DFT results

[MACE-MPA-0 (machine-learned potential)] tetragonal Fe5Co4 (I4/mmm), (110) surface plane, 11.9 Å thick film: E_surf = 2.37 J m⁻²
[vdW-DF-cx] tetragonal Rh2In2Sn (P4/mbm), (100) surface plane, 10.6 Å thick film (remark: doubtful: it includes the strain energy of another functional's geometry): E_surf = 1.47 J m⁻²
[PBEsol] monoclinic W2CoNi (C2/m), (010) surface plane, 8.3 Å thick film: E_surf = 2.86 J m⁻²
[LDA] monoclinic VNbO4 (P2/c), (001) surface plane, 10.0 Å thick film (remark: doubtful: it includes the strain energy of another functional's geometry): E_surf = 1.60 J m⁻²
[PBEsol] monoclinic Cd3Zn2Te5 (Cm), (010) surface plane, 4.5 Å thick film: E_surf = 0.24 J m⁻²
[r2SCAN+D3(BJ)] trigonal In5AlAs6 (P31m), (10-10) surface plane, 12.7 Å thick film: E_surf = 0.65 J m⁻²
[HSE06] SrMgGe3 (Cmcm), (001) surface, 8.1 Å film (remark: doubtful: it includes the strain energy of another functional's geometry): E_surf = 0.62 J m⁻²
[LDA] clinopyroxene CaZnGe2O6, (001) surface plane, 7.9 Å thick film (remark: doubtful: it includes the strain energy of another functional's geometry): E_surf = 1.05 J m⁻²
[r2SCAN+SOC] Y3RhPd2Sn3 (P-62m), (10-10) surface, 19.5 Å film (remark: doubtful: it includes the strain energy of another functional's geometry): E_surf = 1.37 J m⁻²
[WC] Ga2Sn2Bi (I4/mmm), (100) surface, 7.7 Å film (remark: doubtful: it includes the strain energy of another functional's geometry): E_surf = 0.51 J m⁻²
[vdW-DF-cx] NiFe (P4/nmm), (100) surface, 4.9 Å film (remark: doubtful: it includes the strain energy of another functional's geometry): E_surf = 3.24 J m⁻²
[PBEsol] orthorhombic CaNiGa2 (Cmcm), (110) surface plane, 3.7 Å thick film: E_surf = 1.21 J m⁻²
[PBEsol+D3] In3Al2As4Sb (Imm2), (010) surface, 4.3 Å film (remark: doubtful: it includes the strain energy of another functional's geometry): E_surf = 0.67 J m⁻²
[SevenNet-l3i5 (machine-learned potential)] tetragonal In8Sn (I4/mmm), (001) surface plane, 10.0 Å thick film: E_surf = 0.25 J m⁻²
[PBEsol] orthorhombic WRuO4 (Cmmm), (010) surface plane, 10.3 Å thick film: E_surf = 1.22 J m⁻²
[PBEsol] CdAlAsSe (R3m), (11-20) surface, 8.2 Å film: E_surf = 0.51 J m⁻²